- ScIn2Ga2N5 [R3m]: r2SCAN+D3(BJ) direction-averaged hole mass mh (harmonic mean) 0.462 m₀
- HgBi2F8 [C2/m]: GGA-PBEsol direction-averaged hole mass mh (harmonic mean) 1.701 m₀, shear modulus (VRH average) 18.40 GPa, aggregate Young's modulus Y (VRH) 47.13 GPa, Poisson's ratio from the Hill-averaged bulk and shear moduli 0.281, vL (polycrystal) 2.828 km s⁻¹
- ordered BaMg2PSb0.5As0.5 [I4mm]: GGA-PBEsol direction-averaged hole mass mh (harmonic mean) 0.443 m₀, C11 78.37 GPa, C12 16.03 GPa, C13 27.40 GPa, C33 55.94 GPa
- ZnGa2SnN4 [I-42m]: GGA-PBEsol direction-averaged hole mass mh (harmonic mean) 0.219 m₀, shear modulus (VRH average) 83.46 GPa, aggregate Young's modulus Y (VRH) 214.7 GPa, C11 226.1 GPa, C12 135.7 GPa
- ordered Cs0.5K0.5BiO2 [C2]: GGA-PBEsol direction-averaged hole mass mh (harmonic mean) 1.807 m₀, shear modulus (VRH average) 10.04 GPa, aggregate Young's modulus Y (VRH) 26.07 GPa, ω_max(Γ) of the simulation cell 538.0 cm⁻¹, E_mix (ref. KBiO2 and CsBiO2, both C2/c) 23.12 meV atom⁻¹, Poisson's ratio from the Hill-averaged bulk and shear moduli 0.298
- TiSiC2 [P-4m2]: HLE17 direction-averaged hole mass mh (harmonic mean) 1.396 m₀
- TiIrCdAl [F-43m]: r²SCAN direction-averaged hole mass mh (harmonic mean) 0.698 m₀
- RbGaC2O6 [R-3]: mBEEF (remark: doubtful) direction-averaged hole mass mh (harmonic mean) 5.229 m₀
- SrTaNO2 [Ima2]: r²SCAN direction-averaged hole mass mh (harmonic mean) 0.518 m₀
- MgZnCd5Te7 [Cm]: GGA-PBEsol direction-averaged hole mass mh (harmonic mean) 0.199 m₀, shear modulus (VRH average) 14.70 GPa, aggregate Young's modulus Y (VRH) 39.43 GPa, ω_max(Γ) of the simulation cell 253.0 cm⁻¹, E_mix (ref. Mg2Cd5Te7 and Zn2Cd5Te7, both Imm2) 1.146 meV atom⁻¹, Poisson's ratio from the Hill-averaged bulk and shear moduli 0.341
- Rb2PbZn2S4 [C2/m]: GGA-PBEsol direction-averaged hole mass mh (harmonic mean) 1.113 m₀, shear modulus (VRH average) 17.60 GPa, aggregate Young's modulus Y (VRH) 44.24 GPa, ω_max(Γ) of the simulation cell 319.5 cm⁻¹, Poisson's ratio from the Hill-averaged bulk and shear moduli 0.257, vL (polycrystal) 3.410 km s⁻¹
- Pb3Hg3SeTe5 [Pmm2]: r²SCAN direction-averaged hole mass mh (harmonic mean) 0.476 m₀
- LiSc2NbO6 [R3]: GGA-PBEsol (remark: doubtful) direction-averaged hole mass mh (harmonic mean) 3.530 m₀
- Sr2ScNbO6 [Fm-3m]: vdW-DF2 direction-averaged hole mass mh (harmonic mean) 1.388 m₀, shear modulus (VRH average) 87.99 GPa, aggregate Young's modulus Y (VRH) 219.3 GPa, C11 278.1 GPa, C12 76.86 GPa
- Zn2PAt [I-42d]: GGA-PBEsol direction-averaged hole mass mh (harmonic mean) 0.207 m₀, shear modulus (VRH average) 19.28 GPa, aggregate Young's modulus Y (VRH) 50.74 GPa, C11 61.40 GPa, C12 34.00 GPa
- Ba6S5Te [C2/m]: GGA-PBEsol direction-averaged hole mass mh (harmonic mean) 0.558 m₀, shear modulus (VRH average) 23.95 GPa, aggregate Young's modulus Y (VRH) 60.57 GPa, Poisson's ratio from the Hill-averaged bulk and shear moduli 0.264, vL (polycrystal) 4.025 km s⁻¹
- HfPt2S6 [C2/m]: HSE06+D3(BJ) (remark: doubtful) direction-averaged hole mass mh (harmonic mean) 0.898 m₀
- B2NP [P-4m2]: LDA (VWN) direction-averaged hole mass mh (harmonic mean) 0.260 m₀
- Hg3AsClI2 [Pm]: r²SCAN direction-averaged hole mass mh (harmonic mean) 0.137 m₀
- Ba3SrLi3AgAs4 [Cm]: MS1 direction-averaged hole mass mh (harmonic mean) 0.272 m₀
- Ca4GeSe5 [I4]: AM05 direction-averaged hole mass mh (harmonic mean) 0.521 m₀
- Ca5MgSSe5 [Cm]: r²SCAN direction-averaged hole mass mh (harmonic mean) 0.447 m₀, ω_max(Γ) of the simulation cell 270.2 cm⁻¹, E_mix (ref. Mg6SSe5 and Ca6SSe5, both C2/m) 20.29 meV atom⁻¹
- BaAsO3 [Fm-3m]: HLE17 (remark: doubtful) direction-averaged hole mass mh (harmonic mean) 0.769 m₀
- BaCaCdS3 [Cmcm]: GGA-PBEsol direction-averaged hole mass mh (harmonic mean) 0.551 m₀, ω_max(Γ) of the simulation cell 303.9 cm⁻¹